DFT results

We ran optB88-vdW on Au2P2Se3S (space group Cm) and found that its density of states within about 0.4 eV of the Fermi energy is 0.224 states/eV per atom.
When GeP2 (space group Pa-3) is calculated with PBEsol, the density of states within about 0.4 eV of the Fermi energy is 0.250 states/eV per atom.
We ran HSE06 on triclinic SrGaB2S5O (space group P1) and found that its density of states within about 0.4 eV of the Fermi energy is 0.146 states/eV per atom.
When tetragonal HfNbO4 (space group I4_1md) is calculated with OFR2, the density of states within about 0.4 eV of the Fermi energy is 0.516 states/eV per atom.
When monoclinic Ca2ZnNi2 (space group C2/m) is calculated with r2SCAN, the density of states within about 0.4 eV of the Fermi energy is 0.531 states/eV per atom.
When orthorhombic Nb2Ru (space group Fmmm) is calculated with PBEsol, the density of states within about 0.4 eV of the Fermi energy is 0.888 states/eV per atom and the highest Γ-point phonon frequency of the simulation cell is 258.7 1/cm.
We ran PBEsol+SOC on monoclinic VCu4 (space group C2/m) (remark: not the ground state) and found that its density of states within about 0.4 eV of the Fermi energy is 0.753 states/eV per atom, its highest spin magnetic moment among all atomic sites is 1.268 μ_B and its largest single-atom μ_orb (magnitude) is 0.009 μ_B.
When monoclinic Nb6AlIn2C3 (space group Cm) is calculated with r2SCAN, the density of states within about 0.4 eV of the Fermi energy is 0.368 states/eV per atom, the highest Γ-point phonon frequency of the simulation cell is 632.0 1/cm and the mixing energy relative to Nb2InC and Nb2AlC in the R3m structure is 10.36 meV/atom.
We ran r2SCAN on tetragonal ordered PdAl0.5Ga0.5 (space group P4/mmm) and found that its density of states within about 0.4 eV of the Fermi energy is 0.298 states/eV per atom and its highest Γ-point phonon frequency of the simulation cell is 264.9 1/cm.
When tetragonal Sc2TiMnAu8 (space group I4/mmm) is calculated with optB86b-vdW+SOC, the density of states within about 0.4 eV of the Fermi energy is 0.391 states/eV per atom, the highest spin magnetic moment among all atomic sites is 3.929 μ_B and the largest single-atom μ_orb (magnitude) is 0.041 μ_B.
We ran HISS on monoclinic CrMoAu10 (space group C2/m) and found that its density of states within about 0.4 eV of the Fermi energy is 0.271 states/eV per atom, its near-EF spin polarization is 11.45 % and its highest spin magnetic moment among all atomic sites is 4.290 μ_B.
When Hf3TiGe2 (space group Fmm2) is calculated with r2SCAN, the density of states within about 0.4 eV of the Fermi energy is 0.438 states/eV per atom, the highest Γ-point phonon frequency of the simulation cell is 271.3 1/cm and the mixing energy relative to Hf2Ge and Ti2Ge in the I4/mcm structure is 23.18 meV/atom.